DFT results

Formula	Symmetry	Case	Theory	Remark	Result
Ag<sub>2</sub>In<sub>2</sub>MgSr	P-3m1	shear strain of +4.5% between the [1-100] and [0001] directions	r²SCAN+SOC	-	density of states within about 0.2 eV of the Fermi energy 0.395 states/eV per atom; E<sub>strained</sub> − E<sub>unstrained</sub> 2.666 meV per atom; shearing stress (τ) 0.785 GPa
Pd<sub>5</sub>SSc	P4/mmm	-	PBEsol	-	electrical resistivity at 300 K 44.4 μΩ·cm
Ga5PSb4	Cm	-	r²SCAN+SOC	doubtful: it includes the strain energy of another functional's geometry	ΔE<sub>f</sub> -0.26 eV/atom
CaCuP	P6<sub>3</sub>/mmc	-	PET-MAD-S 1.6 (machine-learned potential)	-	minimum optical phonon frequency ω<sub>min</sub> at the Γ point (imaginary modes negative) 104.1 cm-1
lithium aluminium oxide	R-3m	-	r2SCAN	-	computed energy gap 4.58 eV
Cu<sub>8</sub>NbTaTi<sub>2</sub>	C2/m	-	HSE06	-	ΔE<sub>f</sub> 0.00 eV/atom
AlGa<sub>3</sub>InP<sub>5</sub>	R3m	-	r2SCAN	without LO-TO splitting	highest optical phonon frequency at Γ 453 cm-1
MoVB4	P6/mmm	-	PBEsol	-	average volume per atom 8.1 Å³/atom
GaO<sub>6</sub>SSb	P312	-	MACE-MPA-0 (machine-learned potential)	-	ΔE<sub>f</sub> -1.26 eV/atom
Ba<sub>3</sub>HfO<sub>9</sub>Ti<sub>2</sub>	P-3m1	-	PBEsol	-	c<sub>33</sub> 322.5 GPa; c<sub>44</sub> 110.8 GPa; VRH Poisson's ratio 0.238; polycrystalline longitudinal sound velocity 6.790 km s⁻¹; transverse wave speed c<sub>T</sub> in a polycrystalline solid 3.979 km s⁻¹; elastic Debye temperature θ<sub>D</sub> 557.2 K
Ir<sub>3</sub>Li<sub>3</sub>Si<sub>2</sub>SnTi<sub>3</sub>	Imm2	(100) in-plane biaxial strain of +2.25%	rev-vdW-DF2	-	E<sub>strained</sub> − E<sub>unstrained</sub> 13.47 meV per atom; direction-averaged in-plane stress σ<sub>ip</sub> (positive for tension) 6.658 GPa
Al<sub>3</sub>As<sub>2</sub>P	Pmm2	-	PBEsol	doubtful	low-frequency dielectric constant 11.2